r2SCAN+SOC run on Ag4CuIn [P4/mmm, #123] finished: DOS near E_F (about ±0.4 eV) = 0.285 states/eV per atom
HISS run on ZnInSn [F-43m], Ga substituting for Zn, 1 in 8 finished: DOS near E_F (about ±0.4 eV) = 0.386 states/eV per atom
PET-OMat-S (machine-learned potential) run on Ta8Nb2C5 [P-1, #2], titanium-on-tantalum substitution (site 1 of 4), 1 in 16 finished: substitution energy = -0.13 eV
HISS run on LaCoBN [P4/nmm, #129], aluminum-on-boron substitution, 1 in 8 finished: DOS near E_F (about ±0.4 eV) = 0.081 states/eV per atom
DFT-PBEsol run on Ta2NbWRu2 [Cmmm, #65], (1 0 0) surface plane, 8.9 Å film finished: electron work function = 4.68 eV
DFT-PBEsol run on UPtAl [P-62m, #189], neutral vacancy on the platinum sublattice (next to 6 Al and 3 U), 27-atom cell finished: mean outward NN displacement Δr around the defect = -0.069 angstrom, maximum host-atom displacement Δr_max = 0.154 angstrom
BEEF-vdW run on VNi3Se4 [P-43m, #215], chromium-on-nickel substitution, 1 in 12 (remark: doubtful: it includes the strain energy of another functional's geometry) finished: substitution energy = 0.25 eV
mBEEF run on LiFeAs2O7 [C2], Bi substituting for As, 1 in 6 finished: total magnetization of the cell = 13 μ_B, largest local spin magnetic moment μ_spin = 4.124 μ_B